DFT results

In2 Mg4 N1 in Cmmm, interstitial H atom ($\mathrm{H_{i}}$)
functional: r2SCAN
binding energy of a single interstitial H atom: -0.59 eV
volume occupied by a single inserted H atom: 2.6 Å³